DFT results

When the (100) surface of EuFeO3 (space group Pnma) (8.0 Å film) is calculated with GGA-PBEsol (remark: not the ground state), the D(E) averaged from about 0.2 eV below to about 0.2 eV above EF is 1.566 states/eV per atom, the near-EF spin polarization is 66.44 % and the maximum site-projected spin moment is 6.337 μB.

When a 2D slab of TaHf₂S₅Te (space group Cm) (2 layers) is calculated with rVV10, the D(E) averaged from about 0.2 eV below to about 0.2 eV above EF is 0.368 states/eV per atom.